Computed values

ordered Mg₀.₅Zn₀.₅O (P3m1), temperature: 300 K by r2SCAN → frequency ω at which the normalized cumulative κL reaches 50% 90 cm⁻¹, frequency ω at which the normalized cumulative κL reaches 90% 240 cm⁻¹